Computed values

Na2PtS2 in Immm, -0.8% uniaxial strain along [010] | hybrid DFT (HSE06) | calculated Eg^dir: 2.712 eV | hole effective mass (harmonic mean over directions): 1.036 m_0 | energy difference ΔE with respect to the unstrained lattice: 0.403 meV per atom | σ (uniaxial, tension positive): -0.635 GPa
tetragonal LiZnCdGaSe4 in I-4 | hybrid DFT (HSE06) | calculated Eg^dir: 2.521 eV | hole effective mass (harmonic mean over directions): 0.384 m_0
RbCl2 in I4/mmm, -1.5% biaxial strain in the (110) plane | HISS | calculated Eg^dir: 5.140 eV | hole effective mass (harmonic mean over directions): 1.702 m_0 | energy difference ΔE with respect to the unstrained lattice: 1.233 meV per atom | direction-averaged in-plane stress σip (positive for tension): -0.341 GPa
S in P21/c, +1% biaxial strain in the (010) plane | GW (G0W0@PBEsol) | calculated Eg^dir: 3.557 eV